formula & symmetry & theory & remark & electron effective mass [m_0] \\
\hline
Ba3 S1 Se2 & #164 & DFT (PBEsol) & - & 0.41 \\
Ba4 Br1 F1 P2 & #10 & DFT (PBEsol) & doubtful & 0.45 \\